DFT results

dissociative attachment process e + AlCl2Br → Br⁻ + AlCl2 in the gas phase by r²SCAN-D4//ωB97X-D3(BJ) (remark: not checked against measurements) -> 0 K thermochemical limit for the reaction 0.86 eV